Calculated properties

Compound	Space group	System	observed	Theory	Remark	Result
V<sub>5</sub>Cr<sub>3</sub>	No. 123	-	-	r2SCAN	-	largest atomic moment 1.25 μB; magnetisation 0.13 T; size of the spin polarisation at Fermi level 40 %
MnSn(BO<sub>3</sub>)<sub>2</sub>	No. 148	-	density = 4.78 g/cm³ (tusionite, dolomite type, calculated from cell, X-ray)	r2SCAN+U	-	density 4.77 g/cm³; energy above competing phases -22 meV/atom
Ta<sub>3</sub>B<sub>2</sub>	No. 127	(100) slab	-	r2SCAN	on (100), next to Ta	barrier to splitting adsorbed CH4 in r2SCAN 0.53 eV; barrier to splitting gaseous CH4 in r2SCAN 0.234 eV; energy of CH4's fragments side by side in r2SCAN -1.99 eV; transition-state energy for splitting CH4 in r2SCAN 0.23 eV
Sc<sub>4</sub>GaS<sub>2</sub>	No. 63	-	-	r2SCAN+rVV10	-	bulk modulus 93 GPa